Calculations on the reaction MoCl5 → MoCl4* + Cl* at a full inhibitor layer of benzenethiol (bound by PhSH → C6H5* + S* + ½ H2; 2.0 per nm²), less one molecule per cell, on bare Mo(110) (1.54 nm² cell) with optB88-vdW//r²SCAN+rVV10 (remark: not checked against measurements; other bonds change too) yield a ΔE, separated reactants → adsorbed products of -6.51 eV.
Calculations on the surface step CH3C(CH2)C(CH2)(CH3)O* + O* → CH3C(CH)C(CH2)(CH3)O* + OH* on the (0001) face of ruthenium with r²SCAN+rVV10//rev-vdW-DF2 (remark: not checked against measurements) yield a ΔE of reaction with adsorbates at infinite separation of 0.36 eV.
With rev-vdW-DF2//r²SCAN+rVV10, we obtain for the reaction [C2H3O2]* + Ru(PhEt)(Et-chd) → [C2H3O2]Ru(PhEt)* + Et-chd (Ru(PhEt)(Et-chd) = (1-ethyl-1,4-cyclohexadiene)(ethylbenzene)ruthenium) at a full inhibitor layer of acetic acid (bound by AcOH + OH* → C2H3O2* + H2O; 3.4 per nm²), less one molecule per cell, on amorphous SiO2 film surface with an areal OH density of 4.1/nm² (1.45 nm² cell) (remark: not checked against measurements; one patch of a glass that a learned potential made; the slab has a lower form) a reaction energy to the fully separated products, referenced to the separated reactants of 2.25 eV.
With optB88-vdW//rev-vdW-DF2, we obtain for the reaction SiH4* → SiH3* + H* on Rh(111) precovered with 7.0 Cl per nm² (1.01 nm² cell) (remark: not checked against measurements; an adsorbed state may be short-lived; it may split as it lands) a ΔE of reaction with adsorbates at infinite separation of -0.06 eV.